Task: estimate the r²SCAN result for the (001) surface of Al6Rh5Ru (Immm, no. 71) (18.9 Å film).
Answer: density of states within about 0.2 eV of the Fermi level 0.258 states/eV per atom

Task: estimate the HISS result for the (11-20) surface of HKS (R3m, no. 160) (7.4 Å film).
Answer: calculated band gap 4.42 eV

Task: estimate the r²SCAN result for Al on the Mn site in CoLa2MnO6 (R-3, no. 148) (1 in 4).
Answer: lattice constant a 5.513 Å, lattice constant c 13.22 Å, mean distance from the doped site to its 6 nearest neighbours 1.908 Å and change in volume per atom -0.040 %

Q: What does PBEsol+DMFT give for LaZr2NiN4 (Cmcm)?
A: The largest lasting moment of a d shell in the paramagnet is 0.254 μB and the largest instantaneous moment of a d shell is 1.065 μB.

Q: What does r2SCAN+D3(BJ) give for a neutral H vacancy in Fr2PdH6 (Fm-3m) (36-atom cell)?
A: The net spin moment of the cell is 1 μB.

Q: What does r²SCAN give for YbH2O2Cl (P21/m)?
A: The density of states within about 0.4 eV of the Fermi level is 2.018 states/eV per atom.

Q: What does HISS give for the (010) surface of Ga3NPSb (Cm, no. 8) (3.7 Å film)?
A: The calculated smallest direct gap is 2.935 eV.

Task: estimate the r2SCAN+D3(BJ) result for ordered Hf0.5Zr0.5TaSe4 (C2/m, no. 12).
Answer: density of states within about 0.4 eV of the Fermi level 0.364 states/eV per atom

Task: estimate the HSE result for Cs on the Ba site in BaO6W2 (C2/m, no. 12) (1 in 4) (remark: doubtful).
Answer: calculated widest gap near the Fermi level 1.859 eV

Task: estimate the r2SCAN+SOC result for A15 AuV3 (Pm-3n, no. 223).
Answer: density of states within about 0.4 eV of the Fermi level 1.332 states/eV per atom

Q: What does r2SCAN-L give for B2Ba2CaSe6 (C2/m, no. 12)?
A: The calculated band gap is 1.95 eV.

Q: What does PET-MAD-S 1.6 (machine-learned potential) give for Mo2Nb3Si4V (Amm2, no. 38)?
A: The volume is 14.9 Å³ per atom.

Task: estimate the TM result for Al2AuCa (Cmcm, no. 63).
Answer: density of states within about 0.4 eV of the Fermi level 0.321 states/eV per atom

Q: What does GGA-PBEsol give for Sn on the Ag site in Ag2CO3 (P21/m, no. 11) (1 in 12)?
A: The substitution energy is -0.80 eV.

Task: estimate the r2SCAN+SOC result for Pb on the Bi site in Bi6In8Mg (R-3, no. 148) (1 in 12).
Answer: density of states within about 0.4 eV of the Fermi level 0.422 states/eV per atom

Q: What does r2SCAN-L give for the (100) surface of Au3Cu7 (C2/m, no. 12) (6.6 Å film) (remark: doubtful: it includes the strain energy of another functional's geometry)?
A: The surface energy is 1.25 J/m².